Computed values

When Br1 Sb1 Se1 (Pnma) is measured, the density is 5.57 g/cm³ (298 K, X-ray). r2SCAN+D3(BJ) predicts that trigonal Br1 Sb1 Se1 [P3m1] (P3m1 ordering, 12% unlike pairs) has a density of 5.255 g/cm³, a mean distance to the nearest neighbour of 2.861 Å, a lattice constant a of 4.067 Å and a lattice constant c of 24.77 Å. r2SCAN gives orthorhombic As1 In4 N2 P1 [Amm2] a density of 5.918 g/cm³, a mean distance to the nearest neighbour of 2.301 Å, a lattice constant a of 7.860 Å, a lattice constant b of 7.773 Å and a lattice constant c of 10.90 Å. r2SCAN+rVV10 predicts that orthorhombic Cd1 O4 Sn3 [Amm2] has a density of 6.598 g/cm³, a mean distance to the nearest neighbour of 2.163 Å, a lattice constant a of 3.865 Å, a lattice constant b of 7.466 Å, a lattice constant c of 9.290 Å and a mean distance from the Cd site to its 4 nearest neighbours of 2.257 Å. r2SCAN predicts that La2RuAlO6 [R-3] has a density of 7.133 g/cm³, a mean distance to the nearest neighbour of 2.017 Å, a lattice constant a of 5.556 Å, a lattice constant c of 13.11 Å and a mean distance from the La site to its 6 nearest neighbours of 2.566 Å. PBEsol gives orthorhombic Hg1 In1 La1 Se3 [Cmcm] a density of 6.836 g/cm³, a mean distance to the nearest neighbour of 2.796 Å, a lattice constant a of 4.314 Å, a lattice constant b of 13.91 Å, a lattice constant c of 11.19 Å and a mean distance from the Se site to its first shell of neighbours of 2.891 Å. HSE06 predicts that monoclinic Ba1 Cd2 K2 S4 [C2/m] has a density of 3.427 g/cm³, a mean distance to the nearest neighbour of 2.755 Å, a lattice constant a of 17.03 Å, a lattice constant b of 4.289 Å, a lattice constant c of 8.626 Å and a β of the conventional cell of 119.0 °. r2SCAN gives Hf2CN [I41/amd] a density of 13.29 g/cm³ and a mean distance to the nearest neighbour of 2.271 Å. PBEsol predicts that hexagonal Ba1 Fe2 Si1 [P6$_{3}$/mmc] has a density of 5.810 g/cm³, a lattice constant a of 4.029 Å and a mean distance from the Fe site to its 6 nearest neighbours of 2.336 Å. r2SCAN predicts that tetragonal In1 V3 [P4/mmm] has a density of 7.334 g/cm³, a mean distance to the nearest neighbour of 2.630 Å, a lattice constant a of 3.123 Å, a lattice constant c of 6.212 Å and a mean distance from the V site to its first shell of neighbours of 2.737 Å. r2SCAN predicts that orthorhombic Ag3 Ta5 [Cmm2] has a density of 14.40 g/cm³, a mean distance to the nearest neighbour of 2.808 Å, a lattice constant a of 3.341 Å, a lattice constant b of 4.514 Å, a lattice constant c of 18.78 Å and a mean distance from the Ta site to its 14 nearest neighbours of 3.030 Å. r2SCAN predicts that tetragonal Ca1 Ir2 Sn7 [I4/mmm] has a density of 8.901 g/cm³, a mean distance to the nearest neighbour of 2.862 Å, a lattice constant a of 4.589 Å, a lattice constant c of 22.25 Å and a mean distance from the Sn site to its first shell of neighbours of 3.064 Å. PBEsol gives PrLi2In [Fm-3m] a density of 5.356 g/cm³, a mean distance to the nearest neighbour of 3.005 Å, a lattice constant a of 6.941 Å and a mean distance from the Li site to its 8 nearest neighbours of 3.005 Å. r2SCAN gives monoclinic Mg4 Pb6 S5 Se4 Te1 [Pm] a density of 6.421 g/cm³, a mean distance to the nearest neighbour of 2.815 Å, a lattice constant a of 7.212 Å, a lattice constant b of 4.084 Å, a lattice constant c of 17.26 Å and a β of the conventional cell of 98.46 °. r2SCAN predicts that rhombohedral Al1 Cr3 Fe1 Se8 Zn1 [R3m] (remark: not the ground state) has a density of 5.300 g/cm³, a mean distance to the nearest neighbour of 2.474 Å, a lattice constant a of 7.462 Å, a lattice constant c of 18.24 Å and a mean distance from the Fe site to its 4 nearest neighbours of 2.439 Å. r2SCAN predicts that monoclinic Cd1 Hg3 Se3 Te3 Zn2 [Cm] has a density of 6.744 g/cm³, a mean distance to the nearest neighbour of 2.590 Å, a lattice constant a of 7.633 Å, a lattice constant b of 13.23 Å, a lattice constant c of 7.580 Å and a β of the conventional cell of 109.6 °. r2SCAN predicts that tetragonal Au1 Li2 [I4$_{1}$/amd] has a density of 7.701 g/cm³, a mean distance to the nearest neighbour of 2.668 Å, a lattice constant a of 3.881 Å, a lattice constant c of 24.15 Å and a shortest distance from Au to another atom of 2.701 Å. PBEsol gives monoclinic Cr1 N4 Nb1 Zr2 [C2/m] a density of 7.476 g/cm³, a mean distance to the nearest neighbour of 2.146 Å, a lattice constant a of 10.14 Å, a lattice constant b of 3.127 Å, a lattice constant c of 5.462 Å and a β of the conventional cell of 100.3 °. r2SCAN gives tetragonal As1 Bi2 O8 V1 [I$\bar{4}$] a density of 7.310 g/cm³, a mean distance to the nearest neighbour of 1.837 Å, a lattice constant a of 5.119 Å, a lattice constant c of 11.65 Å and a mean distance from the Bi site to its 8 nearest neighbours of 2.457 Å. r2SCAN predicts that tetragonal Ca1 N2 Ta1 [I4$_{1}$/amd] has a density of 8.686 g/cm³, a mean distance to the nearest neighbour of 2.161 Å, a lattice constant a of 4.555 Å, a lattice constant c of 9.180 Å and a mean distance from the Ta site to its 6 nearest neighbours of 2.229 Å. r2SCAN gives KBiNb2O6 [I-42m] a density of 6.789 g/cm³, a mean distance to the nearest neighbour of 2.148 Å, a lattice constant a of 5.657 Å, a lattice constant c of 8.101 Å and a mean distance from the Bi site to its 12 nearest neighbours of 2.843 Å. HSE06 gives trigonal Br6 Ca1 Rb1 Sb1 [P$\bar{3}$1c] a density of 3.322 g/cm³, a mean distance to the nearest neighbour of 2.899 Å, a lattice constant a of 7.432 Å and a lattice constant c of 15.19 Å. r2SCAN gives Pb2NiWO6 [C2/m] a density of 9.956 g/cm³, a mean distance to the nearest neighbour of 2.075 Å, a lattice constant a of 9.706 Å, a lattice constant b of 5.613 Å, a lattice constant c of 5.666 Å and a β of the conventional cell of 125.5 °. r2SCAN predicts that SrAu3Ni2 [P6/mmm] has a density of 11.99 g/cm³, a mean distance to the nearest neighbour of 2.707 Å, a lattice constant a of 5.574 Å, a lattice constant c of 4.096 Å and a mean distance from the Sr site to its 18 nearest neighbours of 3.378 Å. r2SCAN predicts that InAl3BP5 [R3m] has a density of 3.036 g/cm³, a mean distance to the nearest neighbour of 2.273 Å, a lattice constant a of 3.809 Å, a lattice constant c of 47.21 Å and a mean distance from the P site to its first shell of neighbours of 2.344 Å.